Calculated properties

rhombohedral Ba₃Bi₂O₈ (R3̄m) was studied in PBEsol, where its heat of formation equals -1.79 eV/atom.

Mg2SbCl (I-42d) was studied in HSE06, where its calculated VBM–CBM gap equals 1.59 eV.

Within r2SCAN, pyrochlore Sm₂Ti₂O₇ is found to have a calculated density of 6.31 g/cc.

monoclinic CaNb₂C₃ (C2/m) was studied in r2SCAN, where its magnetization M equals 0.00 μB/atom.

Within r2SCAN, orthorhombic Sr₅La₂Pd₁₇ (Cmm2) is found to have a heat of formation of -0.67 eV/atom.

Experimentally, CoSbSe (marcasite type, Pnnm) has a density of 7.68 g/cm³ (298 K, X-ray density). cubic CoSbSe (P2₁3) was studied in r2SCAN+rVV10, where its calculated density equals 8.06 g/cc, its decomposition energy (negative if stable) equals 20 meV/atom and its cohesive energy of the solid equals 3.80 eV/atom.

Within HSE06, triclinic Na₁₆Si₇O₂₀(O₂)₂ (P1) is found to have a volume of 13.4 A^3/atom.

triclinic Bi₂Hg₃OF₁₀ (P1) was studied in G0W0 with spin-orbit coupling, where its calculated VBM–CBM gap equals 4.89 eV.

Within r2SCAN, against HSE06's band edges, the H interstitial (Hᵢ) in tetragonal Ho₃PON₄ (I4/mcm) (remark: 4f levels left out) is found to have a donor ionization energy ΔED from the conduction band edge of 0.11 eV, a trap depth of the deepest defect level, relative to the nearest band edge of 0.11 eV and an EA − EV of 2.62 eV.

orthorhombic LiFeVO₄ (Imma) was studied in r2SCAN+U, where its B0 equals 126 GPa.

trigonal Os₃AlSi₂ (P3̄m1) was studied in r2SCAN, where its heat of formation equals -0.43 eV/atom.

Within band alignment (HSE06, as a correction to r2SCAN), orthorhombic SmHfTaO₆(201) (P2₁2₁2₁) (against: GaAs) (remark: about 0.4 eV less on a face of like energy) is found to have a limiting energy barrier from GaAs at the lowest-energy facet with the HSE06 hybrid functional of 2.04 eV.

Within r2SCAN, phenakite-type Be₂GeO₄(31̄2̄1) is found to have a surface energy σ of 1.54 J m-2.

Within r2SCAN, rhombohedral Y₃InO₆ (R3̄) is found to have a volume of 14.5 A^3/atom.

Within a search for other structures (r2SCAN+rVV10, from learned potentials' guesses), tetragonal CsPt₆Te₂ (P4/mmm) is found to have an energy of the lowest competing structure found in a search relative to this crystal of -57 meV/atom.

rhombohedral SmMoN₃ (R3c) was studied in HSE06 (remark: 4f moments left out), where its magnetization M equals 0.00 μB/atom.

Within r2SCAN, half-Heusler TiCoSb is found to have a heat of formation of -0.66 eV/atom.

monoclinic NaHf₇Si₇Te₇ (C2/c) was studied in r2SCAN, where its calculated density equals 7.15 g/cc, its decomposition energy (negative if stable) equals 17 meV/atom, its cohesive energy of the solid equals 5.09 eV/atom and its DOS at the Fermi level equals 0.24 per eV per atom.

Within r2SCAN+rVV10, rhombohedral Mg₃SiPo (R3̄m) is found to have a calculated direct band gap of 1.61 eV.

Within r2SCAN, NaGa3Si (I4mm) (no spin) is found to have a calculated density of 4.44 g/cc, a cohesive energy of the solid of 2.96 eV/atom and a DOS at the Fermi level of 0.166 per eV per atom.

Within r2SCAN+rVV10, hexagonal Nb₁₆Sn₅C₁₂ (P6̄m2) is found to have a magnetization M of 0.00 μB/atom.

LiCu3S2 (Pn-3m) was studied in r2SCAN, where its volume equals 14.1 A^3/atom.

Within r2SCAN, Pd5PbAs (P4/mmm) is found to have a modulus of rigidity (G) of 34 GPa and a modulus of elasticity of 96 GPa.

Within r2SCAN, monoclinic SrTiV₂O₈ (C2/m) is found to have a calculated density of 3.52 g/cc, a decomposition energy (negative if stable) of 5 meV/atom and a cohesive energy of the solid of 6.15 eV/atom.